Calculated properties

crystal, space group, case, functional, remark, result
Ge2Si, I41/amd, "(101) surface, 11.6 Å film, hydrogen-capped", DFT (PBEsol), -, EA 3.52 eV
tetragonal AgInTe2 (silver indium telluride), "I-42d, No. 122", "Rh substitutional on Ag, substitution level 1/10", DFT (PBEsol), doubtful, net spin magnetic moment per cell 0.498 μB; maximum local spin moment 0.227 μB